Simulation summary

| Crystal | Symmetry | Case | Theory | Remark | Principal ⁷⁵As hyperfine value (smallest in size) [MHz] | Principal ⁷⁵As hyperfine value (middle in size) [MHz] | Principal ⁷⁵As hyperfine value (largest in size) [MHz] |
|---|---|---|---|---|---|---|---|
| zinc-blende GaAs | F-43m | B on Ga's site next to interstitial H, charge 0, spin 1/2, about C3v symmetry, nucleus: As with 1 H at 2.02 Å and 3 Ga at 2.42 to 2.43 Å, with the most spin | HSE06 | the isotropic part lacks core polarization; in a test radical the isotropic part was over 25% off the all-electron value | 39.4 | 39.4 | 660 |